Computed values

| Formula | Space group | Case | Method | Result |
|---|---|---|---|---|
| Al3BNP3 | Cm | -2% biaxial strain in the (010) plane | mBEEF | median energy of optical excitations 5.607 eV |
| B27 SiTi | - | under +3% shear between [010] and [001] | rev-vdW-DF2 | mean density of states in a window of roughly ±0.2 eV centred on E<sub>F</sub> 0.312 states/eV per atom |
| MnTiV<sub>2</sub> | Fm-3m | - | HISS | calculated bandgap 0.00 eV |
| MnNbZn<sub>6</sub> | P4/mmm | - | r2SCAN | V/N 14.3 Å³ per atom |